First-principles data

| Compound | Symmetry | Case | Method | Remark | Result |
|---|---|---|---|---|---|
| the aqueous oxidation of the Ga-As bond of GaCl2(H2O)-AsH2 (a cluster model of GaAs) by H2O2 | - | 3 further explicit waters, etchant at 1 mol/L, an alternative to the lowest path found, multistep oxidation | ωB97M-V/C-PCM//B3LYP-D4 | this method missed its lab check; probably too high, as this functional overestimates saddles with a long O-O bond; the metal has fewer neighbors than in many solids, so may react far more easily than its film; the metal may hold too few waters; ωB97M-V's barriers on metals are below measured ones | free energy of activation ΔG_act (25 °C, max. rise from reactants or any prior minimum) 108.8 kJ mol⁻¹ |
| gaseous Ni(N2) | - | name: (dinitrogen)nickel | ωB97M-V//ωB97X-D3(BJ) | - | energy change of the cation on relaxation from the neutral geometry -0.27 eV; energy change of the anion on relaxation from the neutral geometry (anion consists of weakly bound fragments) -0.41 eV |
| the gas-phase dissociative electron attachment e⁻ + Zn(CH2SiMe3)Cl → Zn(CH2SiMe3)⁻ + Cl | - | - | r²SCAN-D4//ωB97X-D3(BJ) | not checked against measurements | 0 K thermochemical limit for the reaction 3.64 eV |
| AuIn2 | Fm-3m | r2SCAN structure | r²SCAN + Boltzmann transport with a constant mean free path | this method missed its lab check; the bands' parts of the mean Hall coefficient nearly cancel, so unequal scattering could change even its sign | normal Hall coefficient at 295 K (low field, negative for n-type conduction) 0.601 ×10⁻¹⁰ m³/C |
| hexagonal CaIn2 intermetallic | No. 194 | crystal structure from r2SCAN | r²SCAN + spin-orbit coupling | - | Sharvin conductance per unit area through the (0001) plane 0.0650 ×10¹⁵ S/m²; Sharvin conductance per unit area through the (10-10) plane 0.111 ×10¹⁵ S/m²; Sharvin conductance per unit area through the (11-20) plane 0.112 ×10¹⁵ S/m²; Sharvin conductance per unit area through the (10-11) plane 0.104 ×10¹⁵ S/m² |
| gaseous PhPO3H2 | - | name: phenylphosphonic acid | r²SCAN-D4//ωB97X-D3(BJ) | not checked against measurements; the ion is at best metastable | adiabatic electron affinity (EA_a) 0.08 eV; anion vertical electron detachment energy (VEDE) 0.41 eV |
| tetragonal niobium trialuminide | No. 139 | disorder due to antisite defects, D0₂₂-type, Bragg-Williams order parameter 0.89, ordered: 1, random: 0 | r²SCAN on PBEsol geometries | - | approximate percentage of the projected density of states at E_F on Al atoms 17 %; approximate percentage of the projected density of states at E_F on Nb atoms 83 % |
| amorphous SiO2 with 4.1×10¹⁴ OH/cm² | - | reaction O-H* + MoOCl4 → O-MoOCl3* + HCl at a full inhibitor layer of bis(dimethylamino)dimethylsilane (bound by SiMe2(NMe2)2 + H* → SiC4H12N* + C2H7N; 2.1 per nm²), 1.45 nm² supercell | r²SCAN+rVV10 | not checked against measurements; one patch of a glass that a learned potential made; the slab has a lower form | apparent activation energy relative to the separated reactants 0.28 eV; ΔE‡ shift of the TS level by the inhibitor (inhibited − uninhibited, best site on each) 0.72 eV; energy of the adsorbed products relative to the separated reactants 0.15 eV; ΔE, separated reactants → separated products 0.07 eV |
| tetragonal Re2Al intermetallic | No. 139 | C(i) defect | PBEsol + defect scattering theory | not checked against measurements | orientationally averaged specific residual resistivity (dilute limit) 19.5 μΩ cm per at.% |
| amorphous SiO2 with an amorphous Y2O3 overlayer | - | Y atom (bonded to 6 O at 2.17 to 2.40 Å; 5.4 Å into the amorphous Y2O3 from the interface) in a stack | PBEsol ΔSCF on HSE06 geometries | atoms' shifts narrowly missed their lab check; one small model of the interface | Y 3d binding energy shift relative to the average inside the amorphous Y2O3 -0.34 eV; initial-state Y 3d core-level shift with respect to the average line position inside the a-Y2O3 -0.35 eV; final-state term of ΔE_B(Y 3d) relative to the mean line inside the a-Y2O3 0.01 eV |
| rhombohedral indium gallium zinc oxide | No. 160 | Ti(In) defect, ordered cell, defect charge +1, defect density 1e20 cm⁻³, scattering by free carriers not included | HSE06 (partly with r²SCAN force constants) + T-matrix and Boltzmann transport | the same calculation in r2SCAN missed its lab check on dopants that give free carriers; the defect's scattering is probably a little low; the change in the bonds probably reaches beyond the atoms calculated; the real, disordered material conducts heat much less well | average rate of phonon scattering by defects at 0.5 THz from bond-stiffness changes alone 0.0051 ns⁻¹; average rate of phonon scattering by defects at 1 THz from bond-stiffness changes alone 0.077 ns⁻¹; average rate of phonon scattering by defects at 1.5 THz from bond-stiffness changes alone 0.52 ns⁻¹; average rate of phonon scattering by defects at 2 THz from bond-stiffness changes alone 4.6 ns⁻¹; average rate of phonon scattering by defects at 3 THz from bond-stiffness changes alone 56 ns⁻¹; average rate of phonon scattering by defects at 4 THz from bond-stiffness changes alone 53 ns⁻¹ |
| AlBrCl3* ⟶ AlCl3* + Br* at the Al-terminated (110) facet of γ-phase TiAl | - | - | harmonic transition-state theory on rev-vdW-DF2 | this method missed its lab check on barriers | log10 of the rate constant of the forward reaction in s⁻¹ at 200 °C 3.5; log10 of the rate constant of the forward reaction in s⁻¹ at 300 °C 5.1; log10 of the rate constant of the forward reaction in s⁻¹ at 400 °C 6.2; log10 of the backward rate constant in site⁻¹ s⁻¹ at 300 °C and unit coverages 1.6 |
| La-doped monoclinic HfO2 (P21/c) with 6.25% of cation sites doped, charge-compensating O vacancies on 1.56% of O sites and uncompensated O vacancies on a further 3.12% | - | fully relaxed, single Hf30La2O61 SQS | HSE06 | not checked against measurements | mean static dielectric constant at fixed strain 18.1; ⟨ε_∞⟩ 4.58; smallest principal component of the clamped static dielectric tensor 15.3; intermediate principal static dielectric constant (strain-clamped) 18.6; largest eigenvalue of the static dielectric tensor at fixed strain 20.4 |
| native molybdenum oxide, modeled as amorphous MoO3 with 4.1 OH groups per nm², compared with amorphous HfO2 with 6.7 OH groups per nm² | - | initial uptake of tetrakis(dimethylamido)hafnium after the inhibitor (dimethylamino)trimethylsilane (100 Pa; a layer with a one-molecule gap in each cell wherever it stays), P_prec = 10 Pa | transition-state theory on r²SCAN+rVV10 (no better than guessing on published processes) | this method missed its lab check on sticking probabilities; first steps on ideal surfaces, not a film's selectivity; one patch of a glass that a learned potential made; this approach missed its lab check on selectivity; uptake on HfO2 is rough; uptake on oxidised Mo is rough | log10 of the uptake rate on oxidised Mo over that on HfO2 at 150 °C 0.0 |
| monoclinic (P21/c) Hf0.5Zr0.5O2 with Y on 12.5% and Ge on 6.25% of cation sites and compensating vacancies on 3.12% of O sites | - | fully relaxed, single Hf13Zr13Y4Ge2O62 SQS | PBEsol | not checked against measurements | ⟨ε_∞⟩ 4.93 |
| otherwise H-covered Si(001) with a (2×1) reconstruction | - | reaction GeH4(g) → GeH3* + H* (dissociative adsorption) at the two atoms of one dimer (bare Si and bare Si), 2.36 nm² surface cell | RPBE//r²SCAN+rVV10 | r2SCAN+rVV10 missed its lab check on barriers | activation barrier from the adsorbed state 0.35 eV; TS energy vs. separated reactants 0.38 eV; reverse activation energy 2.30 eV; overall energy barrier (largest rise from any state to a later one) 0.38 eV |
| monoclinic (P21/c) Hf0.5Zr0.5O2 with Tb on 12.5% of the cation sites and compensating vacancies on 3.12% of the O sites | - | stress-free, one quasi-random Hf14Zr14Tb4O62 cell | PBEsol | not checked against measurements; 4f levels left out | calculated energy band gap (counting any defect levels) 3.62 eV |
| fluorinated α-Al2O3(0001), with 10.2 F per nm² | - | ligand transfer F* + Si(CH3)4 → CH3* + SiF(CH3)3, which hands CH3 to a top Al atom (originally bonded to 2 O and 2 F), 1.37 nm² cell | transition-state theory on ωB97M-V//r²SCAN+rVV10 | r2SCAN+rVV10 missed its lab check on barriers; a higher saddle may lie on the way; the starting site has a lower form | log10 of the rate constant (s⁻¹) from the adsorbed state at 150 °C 0.5; log10 of the rate constant (s⁻¹) from the adsorbed state at 250 °C 2.8; log10 of the rate constant (s⁻¹) from the adsorbed state at 350 °C 4.3 |
| gas-phase reaction Cu(NH2) → Cu + NH2 | - | - | ωB97M-V//PBE0-D3(BJ) | not checked against measurements | bond dissociation enthalpy (BDE) at 298 K 257.2 kJ mol⁻¹; Δ_rG (298 K, 1 bar) 224 kJ mol⁻¹; Δ_rG (500 K, 1 bar) 201 kJ mol⁻¹; Δ_rG (700 K, 1 bar) 178 kJ mol⁻¹ |
| the gas-phase reaction Ga(SiH3)3 → Ga(SiH3)2 + SiH3 | - | - | CCSD(T)//PBE0-D3(BJ) | not checked against measurements | bond dissociation enthalpy (BDE) at 298 K 277.3 kJ mol⁻¹ |
| interstitial H in amorphous In-Sn-Zn oxide (In:Sn:Zn = 3:1:2) | - | 145-atom sample no. 4 | HSE06 | a learned potential made the glass; not checked against measurements; the RPA puts such levels lower in energy | energy below the CB edge at which the formation energies of the most stable +1 site and the most stable -1 site cross (hydride only for charge -1) -1.15 eV; energy separation E_C − E_T for the +1/-1 transition between the lowest-energy sites of the two charge states -0.58 eV |
| surface reaction CCHCHCHC_ads → CCHCHCC_ads + H_ads on single-crystal Ru(10-15) | - | - | harmonic transition-state theory on rev-vdW-DF2 | this method missed its lab check on barriers | log10 of the rate constant of the forward reaction in s⁻¹ at 200 °C 5.2; log10 of the rate constant of the forward reaction in s⁻¹ at 300 °C 6.6; log10 of the rate constant of the forward reaction in s⁻¹ at 400 °C 7.6; log10 of the backward rate constant in site⁻¹ s⁻¹ at 300 °C and unit coverages 6.7 |
| monoclinic zirconium oxide | - | Al(Zr) defect, energetically preferred configuration in each charge state | HSE06 | not checked against measurements | defect relaxation volume in charge state -1 at E_F = E_VBM -5.0 Å³; relaxation volume in charge state -1 with the Fermi level at the conduction band minimum -4.4 Å³; dΔE_f/dε for (001) in-plane biaxial strain (positive in tension), q = -1, ε_F = 0 at the VBM 134 meV/%; linear coefficient of E_f(ε) for uniaxial stress in the [100] direction, ε > 0 in tension, charge state -1, ε_F at the VBM 0 meV/% |
| wet-etch step in which aqueous H2O2 breaks the Ti-O bond of the TiO2 cluster model Ti(OH)3-OTi(OH)3 while keeping its own O-O bond | - | 3 additional explicit water molecules, 1 M etchant, pathway in which the metal first binds the incoming group | PBE0-D3(BJ)/SMD//B3LYP-D4 | this method missed its lab check; includes the metal's uptake of water; the metal may hold too few waters; forms with a further bridge, which can be much lower, were left out | ΔG(separated reactants → Int3, 25 °C) with the bond unbroken and a new metal-bound group other than H₂O -20.5 kJ mol⁻¹; G(TS4) − G(separated reactants) for H transfer at 25 °C 5.0 kJ mol⁻¹; Gibbs energy of the fourth intermediate relative to the separated reactants (with the bond whole and a new group other than water on the metal, 25 °C) -5.2 kJ/mol; Gibbs free energy at 25 °C of the fifth transition structure (breaking Ti–O bond) referenced to the infinitely separated reactants 22.8 kJ mol⁻¹; ΔG(separated reactants → product complex) at 25 °C -5.4 kJ mol⁻¹ |
| a free-standing (001) film of 2 cation layers cut from tetragonal (P42/nmc) Hf0.5Zr0.5O2 | - | indexed on a 3.6 × 3.6 × 5.2 Å cell, Hf and Zr in alternate planes, in-plane lattice relaxed, with areas as cut, bare, held to its symmetry | PBEsol on r²SCAN+rVV10 geometries | not checked against measurements | energy of the parent bulk crystal relative to the bulk monoclinic (P21/c) phase 106.7 meV per cation |
| gas-phase reaction MoH2Cp2 + Si(NH2)3 → MoHCp2 + SiH(NH2)3 | - | second reactant: a molecular model of a K centre, which is a threefold Si with an unpaired electron; surface modeled: silicon nitride | r²SCAN-D4//ωB97X-D3(BJ) | not checked against measurements | H(products) − H(reactants) at 298 K -98.8 kJ mol⁻¹ |
| amorphous Si3N4 with 4.3×10¹⁴ cm⁻² NH2 and 4.3×10¹⁴ cm⁻² NH | - | reaction [C4H11N]* + MoCl5 → [C4H11N]·MoCl5 at a full inhibitor layer of butylamine (bound by BuNH2 → C4H11N*; 1.7 per nm²), 10 Pa gas pressure, 1.16 nm² cell | transition-state theory on rev-vdW-DF2//r²SCAN+rVV10 | not checked against measurements; an unconfirmed saddle; its edge-sharing tetrahedra may be unusually reactive; one patch of a glass that a learned potential made; the slab has a lower form; with estimated vibrations | log10(k/s⁻¹) from the adsorbed state at 400 °C 4.1 |
| a single Ru adatom on one layer of pseudomorphic Ir on Rh(111) | - | - | transition-state theory on RPBE with PBEsol's prefactor | not checked against measurements; functionals disagree on its spin; the added element's arrangement is assumed | hopping rate per path in the easiest direction at 25 °C 5.4e+07 s⁻¹; hopping rate per path in the easiest direction at 100 °C 5e+08 s⁻¹; hopping rate per path in the easiest direction at 250 °C 6.3e+09 s⁻¹; hopping rate per path in the easiest direction at 400 °C 2.6e+10 s⁻¹ |
| interstitial O at the 180° domain wall on (010) in polar orthorhombic (Pca21) HfO2 | - | sign-flipped tetragonal distortion, zero polar-layer shift, Pbca-like at the wall, q = -2, defect at x = 0, y = 0, z = 0.5 of the nonpolar parent cell, areal density 1/(53 Å²) on the wall | HSE06 on r²SCAN+rVV10 geometries | not checked against measurements; the defect partly reverses its neighbours; the defect changes its form as the wall passes; a layer can be half reversed, so the wall's places are only nominal; the extra O can hold its layer partly reversed; uncorrected for its images' field, which can attract the wall | energy of attraction between the defect and the domain wall (negative if they repel) 0.014 eV |
| orthorhombic titanium disilicide | No. 63 | Ge(Si) defect, Si 4c site with nearest-neighbor Si at 2.38 Å | RPBE | not checked against measurements | defect formation energy relative to the lowest-energy Ge site at the Ti-rich limit where a native defect becomes spontaneous 0.00 eV; defect formation energy relative to the lowest-energy Ge site at the Si-rich limit where a native defect becomes spontaneous 0.00 eV; formation energy relative to the most stable Ge site, at the midpoint of the chemical potential range 0.00 eV |
| gas-phase ion-pair formation e⁻ + GaH(NMe2)2 → Ga(NMe2)2⁺ + H⁻ + e⁻ | - | - | ωB97M-V//ωB97X-D3(BJ) | not checked against measurements | 0 K thermochemical limit for the reaction 8.94 eV |
| reaction C5H6* → C5H5* + H* on the Si-terminated NiSi2(111) surface | - | - | harmonic transition-state theory on rev-vdW-DF2 | this method missed its lab check on barriers | log10 of the rate constant of the forward reaction in s⁻¹ at 200 °C 2.5; log10 of the rate constant of the forward reaction in s⁻¹ at 300 °C 4.5; log10 of the rate constant of the forward reaction in s⁻¹ at 400 °C 6.0; log10 of the backward rate constant in site⁻¹ s⁻¹ at 300 °C and unit coverages 5.2; reactive sticking coefficient at 300 °C (log10) -1.5 |